First-principles data

r2SCAN+D3(BJ)-ATM run on Pd13Sn2 [P-1], neutral Pd-on-Sn antisite, 30-atom cell finished: density of states N(E) averaged over approximately EF ± 0.4 eV = 1.177 states/eV per atom
r2SCAN+D3(BJ) run on titanium nitride (Ti4N) [No. 65], O on the N site, 1 in every 6 substituted finished: density of states N(E) averaged over approximately EF ± 0.4 eV = 0.710 states/eV per atom
DFT (LDA) run on MgCdZn2O4 [I-42m], neutral Mg vacancy, 32-atom cell finished: total magnetization of the cell = 1.931 Bohr magnetons, maximum site-projected spin moment = 0.334 Bohr magnetons
mBEEF run on PtNi3GeSi3 [R3], neutral Pt vacancy, 32-atom cell, from the pure elements (remark: doubtful: it includes the strain energy of another functional's geometry) finished: defect formation energy = 1.52 eV
DFT (r2SCAN) run on FeMn2CoNi8 [P-31m] finished: magnetic moment per atom = 1.45 Bohr magnetons per atom
DFT (LDA) run on Pd8SbP2 [No. 12], (100) facet, 3.5 Å thick layer finished: density of states N(E) averaged over approximately EF ± 0.2 eV = 0.812 states/eV per atom
DFT (r2SCAN) run on La2Pd2Au3 [C2/m], neutral Pd-on-Au antisite (12-fold site), 28-atom cell finished: density of states N(E) averaged over approximately EF ± 0.4 eV = 0.445 states/eV per atom
DFT (r2SCAN) run on Ba-Zr-Ir compound BaZrIr [No. 129], neutral vacant Ba site, supercell size: 24 atoms, reference: pure elements finished: defect formation energy = 1.44 eV